Simulation summary

When interstitial C near the interface of nitrided SiO2 on 4H-SiC(11-20) (7.3 Å into the 4H-SiC from interface 2, bonded to 1 C + 2 Si at charge +2, bonded to 1 C + 3 Si at charge -2) is calculated with hybrid DFT (HSE06) (remark: one site in one model; this method missed its lab check; includes rebonding), the Franck–Condon level for 0 → -1 above the valence band top of 4H-SiC is 3.15 eV, the structural relaxation energy after vertical charging, q = 0 to q = -1 is 0.55 eV, the Franck–Condon level for -1 → 0 above the valence band top of 4H-SiC is 1.39 eV, the structural relaxation energy after vertical charging, q = -1 to q = 0 is 1.21 eV and the ΔQ = (Σ m_i ΔR_i²)^½ between charge states 0 and -1 is 13.8 amu^½ Å.